DFT results

When BiCaAsO₆ (space group P312) is calculated with vdW-DF3-opt2, the hole eff. mass (directional harmonic avg.) is 3.921 m0.
We ran MS-B86bl on Zn₂TlCsP₂ (space group P3̄m1) and found that its hole eff. mass (directional harmonic avg.) is 0.206 m0.
When Al₃GaP₂Sb₂ (space group Amm2) ([001] axis strained uniaxially by -3%) is calculated with DFT (r2SCAN), the hole eff. mass (directional harmonic avg.) is 0.243 m0, the strain-induced change in total energy is 5.180 meV per atom and the σ (uniaxial, tension positive) is -2.180 GPa.
We ran TPSS on HfO2 (space group Pca21) and found that its hole eff. mass (directional harmonic avg.) is 1.879 m0.
When gallium niobate (GaNbO₄) (space group C2/m) ([100] axis strained uniaxially by +0.75%) is calculated with DFT (LDA) (remark: doubtful), the hole eff. mass (directional harmonic avg.) is 2.586 m0.
We ran r²SCAN+D3(BJ) on ZnAs₂F₁₂ (space group P1̄) (pressure: 3 GPa) (remark: doubtful) and found that its hole eff. mass (directional harmonic avg.) is 3.807 m0.
When alpha-tellurium dioxide (space group P4₁2₁2) (+3% biaxial (001) strain at constant perpendicular cell length) is calculated with LAK, the hole eff. mass (directional harmonic avg.) is 3.086 m0, the median of the energy distribution of optical transitions is 6.630 eV, the strain-induced change in total energy is 6.485 meV per atom and the mean in-plane stress σ∥ (positive = tensile) is 2.446 GPa.
When GaNCl (space group C2/m) is calculated with rVV10, the hole eff. mass (directional harmonic avg.) is 0.894 m0.
We ran mBJ on SiC₂N₄ (space group Pn3̄m) (+3% equibiaxial strain in (001)) (remark: doubtful) and found that its hole eff. mass (directional harmonic avg.) is 1.152 m0.
We ran DFT (r2SCAN) on MgZn4S3Se2 (space group I-4m2) and found that its hole eff. mass (directional harmonic avg.) is 0.416 m0.
When NiCs₂Te₂ (space group C2/m) is calculated with vdW-DF, the hole eff. mass (directional harmonic avg.) is 1.864 m0.
In the lab, MoSe2 (phase not stated) shows a hole mass of 0.67 m_e (monolayer, spin-resolved, lighter of two spin-split valence bands). When molybdenum diselenide (MoSe₂) (space group P6̄m2) (pressure: 2 GPa) is calculated with rev-vdW-DF2, the hole eff. mass (directional harmonic avg.) is 1.022 m0 and the median of the energy distribution of optical transitions is 3.551 eV.